Q: What does PET-OMat-S (machine-learned potential) give for Co1 H2 Ti2 [I4/mmm]?
A: The shear modulus (Hill average) is 49.45 GPa, the Young's modulus (Hill average) is 133.9 GPa, the elastic constant C11 is 213.4 GPa, the elastic constant C12 is 98.04 GPa, the elastic constant C13 is 130.6 GPa and the elastic constant C33 is 238.7 GPa.

Q: What does PET-OMat-S (machine-learned potential) give for Ag1 C1 N1 Se1 [Pnnm]?
A: The shear modulus (Hill average) is 5.19 GPa, the Young's modulus (Hill average) is 12.04 GPa, the Poisson's ratio (Hill average) is 0.159, the longitudinal speed of sound in a polycrystal is 1.878 km/s, the transverse speed of sound in a polycrystal is 1.196 km/s and the elastic Debye temperature is 135.1 K.

Q: What does PET-OMat-S (machine-learned potential) give for MgY2N [P63/mmc]?
A: The shear modulus (Hill average) is 28.14 GPa, the Young's modulus (Hill average) is 72.34 GPa, the elastic constant C11 is 120.9 GPa, the elastic constant C12 is 35.32 GPa, the elastic constant C13 is 22.05 GPa and the elastic constant C33 is 107.5 GPa.

Q: What does MACE-MPA-0 (machine-learned potential) give for Bi1 Cs1 Na2 [Pmmn]?
A: The shear modulus (Hill average) is 6.07 GPa, the Young's modulus (Hill average) is 15.27 GPa, the Poisson's ratio (Hill average) is 0.259, the longitudinal speed of sound in a polycrystal is 2.191 km/s, the transverse speed of sound in a polycrystal is 1.250 km/s and the elastic Debye temperature is 119.5 K.